Within DFT-PBEsol, BeZnSe₂ [Pna2₁, #33] (P = 1.5 GPa) (remark: without LO-TO splitting) is found to have a top zone-centre optical mode of 532 1/cm.
In₂AlBP₄ [Amm2, #38] was studied in DFT-r2SCAN (remark: without LO-TO splitting), where its top zone-centre optical mode equals 585 1/cm.
Within rVV10, GeSn₂Se₆ [C2/m, #12] (remark: without LO-TO splitting) is found to have a top zone-centre optical mode of 228 1/cm.
orthorhombic TiPd martensite (strained +2.25% in shear between [001] and [100]) was studied in DFT-PBEsol (remark: without LO-TO splitting), where its top zone-centre optical mode equals 249 1/cm.
Within DFT-PBEsol, Hf2CdN [Cmcm] (remark: without LO-TO splitting) is found to have a top zone-centre optical mode of 565 1/cm.
Pt₂CuAl [Cmmm, #65] was studied in DFT-PBEsol (remark: without LO-TO splitting), where its top zone-centre optical mode equals 280 1/cm.
Within rVV10, Sb₃GaSe₂S₂Te₂ [Cm, #8] (remark: without LO-TO splitting) is found to have a top zone-centre optical mode of 250 1/cm.
inverse Heusler Fe₂CoSi [F4̄3m, #216] (biaxially strained by +1.5% in the (001) plane, cell otherwise fixed) was studied in DFT-r2SCAN (remark: without LO-TO splitting), where its top zone-centre optical mode equals 327 1/cm.
Ti₈Fe₂ZnCd [I4/mmm, #139] (uniaxial strain ε = +0.75% along [001]) was studied in DFT-r2SCAN (remark: without LO-TO splitting), where its top zone-centre optical mode equals 342 1/cm.
KNa₂Au₃P₂ [R3̄m, #166] (strained +4.5% in shear between [11̄00] and [0001]) was studied in PET-MAD-S 1.6 (machine-learned potential) (remark: without LO-TO splitting), where its top zone-centre optical mode equals 340 1/cm.
TiNb₃ [Fm3̄m, #225] was studied in DFT-r2SCAN (remark: without LO-TO splitting), where its top zone-centre optical mode equals 214 1/cm.
K₂BaCdBiSb [I2₁2₁2₁, #24] was studied in DFT-PBEsol (remark: without LO-TO splitting), where its top zone-centre optical mode equals 148 1/cm.
Within DFT-r2SCAN, Mg₃HgZn₄Se₈ [P3m1, #156] (remark: without LO-TO splitting) is found to have a top zone-centre optical mode of 330 1/cm.
Within HSE12s, ZrIr₂Zn [P4/mmm, #123] ((110) in-plane biaxial strain of +0.75%) (remark: without LO-TO splitting) is found to have a top zone-centre optical mode of 222 1/cm.
Y₂AlInO₆ [Cm, #8] (biaxially strained by -3% in the (100) plane, cell otherwise fixed) was studied in DFT-PBEsol (remark: without LO-TO splitting), where its top zone-centre optical mode equals 785 1/cm.
CsRb₃Se₂ [P4̄m2, #115] was studied in SevenNet-l3i5+D3(BJ) (machine-learned potential) (remark: without LO-TO splitting), where its top zone-centre optical mode equals 106 1/cm.